{"formula": "zincblende InP", "sg": "No. 216", "case": "(1 1 0) surface plane, 18.7 Å film", "xc": "mBEEF", "remark": "doubtful: it includes the strain energy of another functional's geometry", "surface energy per unit area [J/m^2]": 0.66, "lab value": "surface energy = 0.86 J/m² ((110) face, fracture surface energy)"}
{"formula": "ZrAu2Ga", "sg": "Fm-3m", "case": "(110) surface, 7.0 Å film", "xc": "HSE06", "remark": "doubtful: it includes the strain energy of another functional's geometry", "surface energy per unit area [J/m^2]": 1.26}